HgGa4P4Se (No. 160) by hybrid DFT (HSE06) → cell volume per atom 21.8 A^3/atom
Zr2SiAs3 (P-4m2) by DFT (r2SCAN) → cell volume per atom 18.6 A^3/atom